formula	symmetry	system	theory	remark	result
cubic platinum (Pt)	Fm-3m	P hopping between interstitial positions	RPBE on rescaled r2SCAN geometries	not checked against measurements; run without spin, though r2SCAN would give the crystal moments; the small cell strains the saddle, raising its energy	3D migration energy barrier Em without zero-point correction 1.03 eV; migration energy Em for three-dimensional diffusion including r2SCAN ZPE 1.01 eV
tetragonal molybdenum disilicide (MoSi2)	I4/mmm	F hopping between interstitial positions	DFT (r2SCAN)	not checked against measurements	3D migration energy barrier Em without zero-point correction 0.81 eV; activation barrier for 3D migration including zero-point vibrational energy 0.79 eV